According to PET-OMat-S (machine-learned potential), N6NbTa3Ti2 in R3, rhombohedral has a K0 of 287 GPa.

At the BEEF-vdW level, Ag2HgS3SeSn in Cm, monoclinic (under uniaxial strain of +1% in the [010] direction) shows an E(ε) − E(0) of 0.285 meV/atom and a σ_uniaxial (tensile > 0) of 0.350 GPa.

According to r2SCAN-L, BrF2K in R-3m, rhombohedral has a calculated band gap Eg of 2.66 eV.

At the SCAN+rVV10 level, Mg3OSSe in Cc, monoclinic shows an E_mix (ref. Mg3S2Se and Mg3O2Se, both Cc) of 47.52 meV/atom.

At the GGA-PBEsol level, BaO6PbW2 in Fm-3m, cubic shows an E_f of -2.04 eV per atom.

According to TASK, MgCdZn5Se7 in R3m has a calculated minimum direct energy gap of 2.661 eV.

At the r2SCAN+rVV10 level, Mo3Se8Zr in P-3m1, trigonal shows a ρ of 6.514 g cm⁻³, a mean nearest-neighbor separation of 2.580 Å, a lattice parameter a of 3.459 Å, a lattice constant c of 24.87 Å and a mean bond length between the Mo site and its 6 nearest neighbours of 2.562 Å.

According to r2SCAN+rVV10+SOC, CuGaIrPd in F-43m, cubic has an E_f of -0.33 eV per atom.

According to HSE, C7Ge5Ti2 in R3m, rhombohedral (+1.2% isotropic strain within the (0001) plane) has a calculated band gap Eg of 1.58 eV.

According to r2SCAN+D3(BJ), Ca3F2Sn in Cmcm, orthorhombic (+1.6% isotropic strain within the (001) plane) has a lowest optical phonon frequency at Γ (imaginary shown as negative) of 55.23 cm⁻¹, an average high-frequency dielectric constant of 9.047 and a static refractive index n(0) averaged over directions of 3.008.

At the r²SCAN level, Mg5Se2Te3 in I-4m2 (+1.6% uniaxial strain along [001]) shows a lattice parameter a of 4.416 Å, a lattice constant c of 31.47 Å, a ρ of 3.584 g cm⁻³, a mean nearest-neighbor separation of 2.696 Å, a shortest Se nearest-neighbour distance of 2.609 Å and a first-shell Se bond distance (max.) of 2.616 Å.

At the HSE level, AlInPSb in R3m, rhombohedral (under uniaxial strain of +1.2% in the [1-100] direction) shows a calculated minimum direct energy gap of 0.190 eV, an E(ε) − E(0) of 1.154 meV/atom and a σ_uniaxial (tensile > 0) of 1.116 GPa.

At the HSE level, Ca2PdNiZn in Imm2 shows a cell volume per atom of 20.6 A^3/atom.

According to GGA-PBEsol, Al3BMo8 in P422, tetragonal has a cell volume per atom of 14.3 A^3/atom.

At the vdW-DF3-opt2 level, NaMg2AlS4 in I-42m shows a cell volume per atom of 22.7 A^3/atom.

At the HSE level, BaIrGe3 in I4mm shows a calculated band gap Eg of 0.00 eV.

According to PET-OMAD-S (machine-learned potential), AlHgInSe4 in I-4, tetragonal has an E_f of -0.55 eV per atom.

At the r²SCAN level, Li2H4O2BrI in Pmm2 (+1% uniaxial strain along [001], other dimensions held) shows an E(ε) − E(0) of 0.179 meV/atom and a σ_uniaxial (tensile > 0) of 0.397 GPa.

According to PBEsol+D3(BJ), AgAlBa in P4/nmm, tetragonal (constrained to the BaAgSn lattice) has a N(E) within ~0.2 eV of EF of 1.021 states/eV per atom.

According to rigid-ion Morse (force field), Sr6ZrO8 in Fm-3m has a Hill-averaged shear modulus GH of 40.38 GPa, a polycrystalline Young's modulus (Hill) of 101.8 GPa, an elastic constant C11 of 140.1 GPa, an elastic constant C12 of 36.26 GPa, an elastic constant C44 of 34.11 GPa and a ν (Hill average) of 0.261.

At the rVV10 level, ZrTiSnSe6 in P3m1 (+1.5% uniaxial strain along [0001]) (remark: doubtful: the gap is so narrow that the bands may be crossed or inverted) shows a calculated band gap Eg of 0.03 eV.

According to DFT-LDA, Ca2O4V in I4/mmm, tetragonal (remark: doubtful: it includes the strain energy of another functional's geometry) has an E_f of -3.18 eV per atom.

At the GGA-PBEsol level, Ca3Cu2Sr in P4mm, tetragonal shows an elastic constant C33 of 47.19 GPa, an elastic constant C44 of 15.22 GPa, an unscreened plasma energy averaged over polarisation directions of 4.226 eV, a ħω_p,ab of 4.118 eV, an intraband plasma frequency ωp (E ∥ c) of 4.433 eV and a directionally averaged resistivity–mean free path product of 14.67 10⁻¹⁶ Ω m².

According to GGA-PBEsol, CuMg3Zn2 in Cmmm, orthorhombic has a N(E) within ~0.2 eV of EF of 0.289 states/eV per atom.